Simulation summary

[SevenNet-l3i5 (machine-learned potential)] cubic CHfRu3 in Pm-3m, biaxial ε∥ = +1.6%, (110) plane: ΔE vs. the undeformed cell = 6.889 meV per atom, average of the two in-plane principal stresses (tension taken as positive) = 5.053 GPa
[PET-OMat-S (machine-learned potential)] monoclinic AlAs4Ga2In in Pm, uniaxial strain ε = -1.5% along [100]: ΔE vs. the undeformed cell = 1.575 meV per atom, axial stress under uniaxial loading (tensile positive) = -1.317 GPa